Compound, Symmetry, System, Method, WF [eV], experiment
rock-salt SnSe, Fm-3m, "(110) surface, 14.7 Å film", r2SCAN, 4.19, SnSe (Pnma): work function 3.9 eV
Ni₆Sc₂Si, -, "(0001) thin film, thickness t ≈ 11 Å (ordered-cell indices), Fe substitution at the outermost Ni sites", r2SCAN, 4.53, -